r2SCAN ΔSCF run on Ge-I, Sn-vacancy complex, at the measured lattice, charge -2, atom: Sn with 6 Ge at 2.84 to 2.85 Å, part of the defect (remark: such values missed their lab check, which had only other elements; one k-point can split like atoms by about 0.3 eV) finished: initial-state term of ΔE_B(Sn 3d) (reference: Sn on the Ge site, defect charge 0) = -0.23 eV